Computed values

Task: estimate the r2SCAN+rVV10 result for dichlorobis(cyclopentadienyl)hafnium adsorbed on a-Si3N4 with an areal density of 4.3 per nm² for NH2 and 4.3 per nm² for NH (1.16 nm² cell) (remark: one patch of a glass that a learned potential made; the reference surface relaxed to a lower form; the slab has a lower form).
Answer: change in the cell's dipole moment on adsorption (positive if its positive end points outward) -0.23 e Å, zero-point correction to the adsorption energy 0.03 eV and harmonic entropy of adsorption (250 °C, 1 bar) -190 J/(mol K)

Q: What does r2SCAN+rVV10 give for H2O adsorbed on a full inhibitor layer of (dimethylamino)trimethylsilane (bound by SiMe3(NMe2) + H* → SiC3H9* + C2H7N; 0.7 per nm²) on methylated amorphous SiO2 (a model of SiOCH), with 2.8 Si-CH3 and 1.4 OH per nm² (1.45 nm² cell) (remark: one patch of a glass that a learned potential made; the slab may have a lower form)?
A: The change in the cell's dipole moment on adsorption (positive if its positive end points outward) is -0.21 e Å, the zero-point correction to the adsorption energy is 0.06 eV and the harmonic entropy of adsorption (250 °C, 1 bar) is -113 J/(mol K).

Task: estimate the r2SCAN+rVV10 result for (cyclopentadienyl)tris(dimethylamido)zirconium adsorbed on amorphous HfO2 with 6.7 OH per 100 Å² of surface (1.19 nm² cell) (remark: includes a rearrangement of the surface; one patch of a glass that a learned potential made).
Answer: change in the cell's dipole moment on adsorption (positive if its positive end points outward) 0.06 e Å, zero-point correction to the adsorption energy 0.14 eV and harmonic entropy of adsorption (250 °C, 1 bar) -277 J/(mol K)

Task: estimate the r2SCAN+rVV10 result for (diethylamino)trimethylsilane adsorbed on bare Ru(0001) (1.01 nm² cell).
Answer: change in the cell's dipole moment on adsorption (positive if its positive end points outward) 0.94 e Å, change in work function on adsorption -1.71 eV, zero-point correction to the adsorption energy -0.06 eV and harmonic entropy of adsorption (250 °C, 1 bar) -209 J/(mol K)